Computed values

- BaIr2 [P4_332, No. 212], Cu-for-Ir substitution, site fraction 1/16: vdW-DF3-opt1 mean density of states in a window of roughly ±0.4 eV centred on E_F 0.632 states/eV per atom